Computed values

1. Al₅Cu (Pmmm): DFT (r2SCAN) average volume per atom 15.1 A^3/atom
2. L12 Pd₃V, substitutional In impurity at the vanadium site (In_V), 1/8 substitution: DFT-PBEsol (remark: doubtful) total spin moment ms of the cell 7.14 Bohr magnetons
3. Li2ThAs2 (P-3m1), Te substituting for As, 1 in 18: DFT (r2SCAN) (remark: doubtful) substitution energy E_sub 0.23 eV
4. Mn₄MgO₈ (C2), substitutional S impurity at the O site (SO) (site 4 of 4), 1/16 substitution: DFT-PBEsol substitution energy E_sub 2.84 eV
5. Sn₃Pt₂MgSr₂ (Cm): DFT-PBEsol lowest ω_opt(Γ) (< 0 if imaginary) 67.49 cm-1
6. SnZrSe₄ (P2₁/m): HSE12s calculated band-gap energy 1.29 eV
7. Rh2O3(II)-type Al₂O₃, substitutional Pb impurity at the Al site (PbAl), 1/16 substitution: DFT-PBEsol (remark: doubtful: the cell isn't fully relaxed) total spin moment ms of the cell 0.926 Bohr magnetons, maximum atom-resolved spin moment 0.188 Bohr magnetons
8. AlWO₄ (C2/m), substitutional Na impurity at the Al site (NaAl), 1/6 substitution: DFT-PBEsol substitution energy E_sub 3.53 eV
9. GaV₅B₂ (I4/mcm), neutral H interstitial (Hᵢ), 32 atoms/cell: DFT-PBEsol density of states N(E) averaged over approximately EF ± 0.4 eV 0.569 states/eV per atom
10. CuAuF5 (C2/c), neutral F vacancy (next to 1 Au), 28-atom cell, from the pure elements: SevenNet-0 (machine-learned potential) (remark: doubtful: it includes the strain energy of another functional's geometry) defect formation enthalpy ΔHf 1.54 eV
11. MnGe (P6/mmm): r2SCAN+rVV10 magnetization M 1.10 μB per atom; vs measured: MnGe (B20, P213): saturation moment per atom 0.95 μB (in a saturating field, 5 K, approximate; field-induced technical saturation above about 13 T, helimagnet, magnetization curves)
12. In4AsSb3 (I-42m), neutral As vacancy, 32-atom cell, from the pure elements: DFT (LDA) (remark: doubtful: it includes the strain energy of another functional's geometry) defect formation enthalpy ΔHf 2.56 eV